Compound & Symmetry & Theory & B$_{0}$ [GPa] \\
\hline
CuMn2F6 & C2/m & r2SCAN+U & 85 \\